compound, symmetry, case, method, remark, highest phonon wavenumber at q = 0 (without LO–TO splitting) [1/cm]
PbCoFeMo, #216, keeping the CrFeCoPb lattice, PET-OMat-S (machine-learned potential), without LO-TO splitting, 198